compound	symmetry	system	theory	ε(-/0) − Ev [eV]	Ec − ε(-/0) [eV]
MgP2O6	C2/c	nitrogen on the oxygen site, 8f site at (0.08, 0.11, 0.15)	DFT-HSE06	2.38	5.36